DFT results

crystal & case & theory & remark & result \\
\hline
crystalline InAs (F-43m) containing 6.25 Ga_In impurities per hundred In sites (1.1×10²¹ cm⁻³) & periodic array of neutral dopants, at the undoped r2SCAN+rVV10 lattice & r²SCAN & not checked against measurements & mean normal strain (ε$_{xx}$ + ε$_{yy}$ + ε$_{zz}$)/3 on freeing the cell -0.441 %; dopant-induced linear strain normalized to dopant density -3.97 Å³; theoretical change in E$_g$ due only to the lattice strain from the dopants 0.073 eV \\
otherwise bare Si(001)-2×1 surface with rebonded SB-type steps & reaction H* + H* → H2(g) (recombinative desorption) at the two atoms of the upper terrace's last dimer (Ge-H and Ge-H), 4.73 nm² cell & r2SCAN+rVV10 & this method missed its lab check on barriers; a structure isn't fully relaxed; the steps were kept buckled, though a level form with spins is lower in some methods & energy barrier of the reverse surface reaction, from adsorbed products 0.69 eV \\